Crystal  Space group  Case  Functional  Remark  Result
Ru$_2$Co  P6$_3$/mmc, No. 194  using the Fe$_2$Co cell parameters  optPBE-vdW  -  magnetic moment 0.3 μ_B/atom
ZnGeO$_3$ (zinc metagermanate)  P$\bar{1}$, No. 2  -  DFT-HSE06  -  theoretical bandgap 4.1 eV
GaBF$_4$  I$\bar{4}$2m, No. 121  -  DD-RSH-CAM  -  theoretical bandgap 8.5 eV
PdNi$_3$Si$_4$  Amm2, No. 38  (100) in-plane biaxial strain of -1%  DFT-HSE06  -  theoretical bandgap 0.0 eV
ordered Ga$_{0.5}$Al$_{0.5}$P  R3m, No. 160  at 6 GPa  WC  -  cell volume per atom 19 Å3/atom
MoCoAl$_2$  P4/mmm, No. 123  -  MS2  not the ground state; doubtful  cell volume per atom 13 Å3/atom
TlTeS  P1  -  MS1  -  cell volume per atom 33 Å3/atom
SnTiF$_6$  Fm$\bar{3}$m, No. 225  -  DFT-PBEsol  -  bulk modulus B 58 GPa